Calculated properties

| formula | symmetry | functional | vibrational free energy (50 K) [meV/atom] | vibrational free energy (100 K) [meV/atom] | vibrational free energy (200 K) [meV/atom] | vibrational free energy (298 K) [meV/atom] | vibrational free energy (600 K) [meV/atom] | vibrational free energy (1000 K) [meV/atom] |
|---|---|---|---|---|---|---|---|---|
| tetragonal LiCaUF8 | I-4 | r2SCAN+U | 50 | 47 | 35 | 13 | -91 | -288 |